graphite (C) in P63/mmc, O substituting for C (site 1 of 2), under +3% of biaxial strain in the (0001) plane, 1 in 48 by r2SCAN+rVV10 (remark: doubtful: the cell's symmetry or starting geometry may have kept it from a lower structure) => ΔE_sub 2.99 eV
monoclinic HfTi2NiSi4 in Pm, substitutional Mn on the Ti site (8-fold site), x_Mn = 12.5% by GGA-PBEsol => lattice constant a 4.901 Å, b-axis lattice constant 3.761 Å, length of lattice vector c 6.456 Å, mean dopant–neighbour distance over the 8 closest atoms 2.588 Å, volumetric strain based on volume per atom -0.989 %
tetragonal GaNO4 in I-4 by HSE06@PBE => calculated energy band gap 6.34 eV
trigonal In2AlP3 in P3m1, neutral F at an interstitial site, 24-atom simulation cell by PBEsol+D3(BJ) => calculated maximum gap around the Fermi energy 1.004 eV, calculated occupied-unoccupied gap 0.000 eV
FeN, (110)-oriented film, thickness of about 9 Å, with substitution of the outermost Fe by Mn by r²SCAN => vacuum work function 5.27 eV
orthorhombic Ge2SSe in Pmc21, freestanding sheet, 4-layer slab by GLLB-SC (remark: doubtful) => conduction-band effective mass 1.87 m_e
tetragonal Cu2NF in P-4m2, neutral F vacancy defect, 32-atom simulation cell by GGA-PBEsol => density of states within about 0.4 eV of the Fermi energy 0.371 states/eV per atom
rhombohedral Ga2TeS in R3m by rev-vdW-DF2 (remark: without LO-TO splitting) => highest phonon wavenumber at q = 0 (without LO–TO splitting) 295 1/cm
bcc Nb, (0 0 1) face, 6.6 Å thin film by r²SCAN => density of states within about 0.2 eV of the Fermi energy 1.616 states/eV per atom
rock-salt TiN in Fm-3m, neutral N vacancy, 32-atom cell by revPBE => density of states within about 0.4 eV of the Fermi energy 0.410 states/eV per atom
triclinic W6Mo in P-1 by GGA-PBEsol => cell volume per atom 15.6 Å³/atom
rhombohedral TiSn2Se6 in R-3, freestanding sheet, 2-layer slab by PBE+D3(BJ) => vacuum work function 5.90 eV
Ti2InN MAX phase, substitutional Zn on the In site, x_Zn = 25% by GGA-PBEsol => lattice constant a 3.040 Å, length of lattice vector c 13.69 Å, mean dopant–neighbour distance over the 12 closest atoms 2.912 Å, volumetric strain based on volume per atom -2.271 %
trigonal Mg2SSe in P3m1, (11-20) face, 8.3 Å thin film by HSE => calculated energy band gap 3.95 eV
alpha-Bi, (11-20) face, 13.7 Å thin film by PW91 (remark: doubtful: it includes the strain energy of another functional's geometry) => γ_surf 0.39 J m-2 [expt.: Bi (phase not stated): mean surface energy = 0.521 J/m² (512 K, in vacuum or argon)]
TiSnSe2Te2 in Pm, neutral Sn-on-Ti antisite, 24-atom cell by TPSS => density of states within about 0.4 eV of the Fermi energy 0.407 states/eV per atom